{"formula": "4H-SiC", "case": "nearest-neighbor N_C–O_C pair, 4H polytype, charge 0, spin 1/2, on the hexagonal site of C and the quasi-cubic site of C, about Cs symmetry, nucleus: Si with 4 C at 1.87 to 1.90 Å, 3.1 Å from the atom with the most spin, mean of 2 alike", "xc": "r²SCAN on HSE06 geometries", "remark": "this charge is never the stable one", "spin density integrated over the atom's Voronoi cell [electrons]": 0.010}
{"formula": "alpha-quartz SiO2", "sg": "P3221", "case": "nearest-neighbor Zr_Si–O_i pair, charge +2, spin 1, about C1 symmetry, nucleus: Si with 4 O at 1.56 to 1.91 Å, 2.76 Å from the atom with the most spin", "xc": "PBEsol on HSE06 geometries", "spin density integrated over the atom's Voronoi cell [electrons]": 0.025}
{"formula": "m-HfO2", "case": "nearest-neighbor N_O–N_O pair, charge +2, spin 1, on the O site with 3 Hf at a mean 2.08 Å and the O site with 3 Hf at a mean 2.08 Å, about C1 symmetry, nucleus: O with 4 Hf at 2.15 to 2.25 Å, 2.84 Å from the atom with the most spin", "xc": "r²SCAN on HSE06 geometries", "spin density integrated over the atom's Voronoi cell [electrons]": 0.025}
{"formula": "Si", "case": "nearest-neighbor Ge_Si–V_Si pair, charge -1, spin 3/2, about C3v symmetry, nucleus: Si with 4 Si at 2.36 to 2.37 Å, 6.54 Å from the atom with the most spin, mean of 3 alike", "xc": "HSE06", "remark": "the ground state is unsure", "spin density integrated over the atom's Voronoi cell [electrons]": 0.030, "s-projected spin magnetization within the atom's PAW sphere [electrons]": 0.002, "p-orbital spin population in the atom's PAW sphere [electrons]": 0.011, "d-orbital spin population in the atom's PAW sphere [electrons]": 0.001}
{"formula": "InGaZnO4", "sg": "P2/m", "case": "nearest-neighbor Al_Zn–O_i pair, Ga and Zn ordered in rows, charge 0, spin 1/2, about C1 symmetry, nucleus: O with 1 Al at 1.82 Å, 1 Ga at 1.82 Å, 1 O at 2.05 Å and 1 Zn at 2.24 Å, part of the defect, 2.05 Å from the atom with the most spin", "xc": "r²SCAN on HSE06 geometries", "remark": "this charge is never the stable one", "spin density integrated over the atom's Voronoi cell [electrons]": 0.420}
{"formula": "GaAs", "case": "nearest-neighbor N_As–V_Ga pair, charge -2, spin 1/2, about C1 symmetry, nucleus: Ga with 4 As at 2.47 to 2.50 Å, 5.77 Å from the atom with the most spin", "xc": "r²SCAN on HSE06 geometries", "spin density integrated over the atom's Voronoi cell [electrons]": 0.034}
{"formula": "β-Si3N4", "case": "nearest-neighbor B_Si–H_i pair, charge -1, spin 1/2, about C1 symmetry, nucleus: Si with 4 N at 1.73 to 1.74 Å, 2.79 Å from the atom with the most spin", "xc": "r²SCAN on HSE06 geometries", "remark": "this charge is never the stable one", "spin density integrated over the atom's Voronoi cell [electrons]": -0.001}
{"formula": "rutile TiO2", "case": "nearest-neighbor H_i–H_i pair, charge +1, spin 1/2, about C1 symmetry, nucleus: Ti with 6 O at 1.87 to 2.03 Å, 2.87 Å from the atom with the most spin", "xc": "DD-PBE0 on HSE06 geometries", "remark": "this charge is never the stable one", "spin density integrated over the atom's Voronoi cell [electrons]": 0.103}
{"formula": "zinc-blende SiGe", "case": "C_i, an ordered alloy, charge -1, spin 1/2, about Cs symmetry, nucleus: Si with 4 Ge at 2.38 to 2.40 Å, 5.74 Å from the atom with the most spin, mean of 4 alike", "xc": "r²SCAN on HSE06 geometries", "spin density integrated over the atom's Voronoi cell [electrons]": 0.015}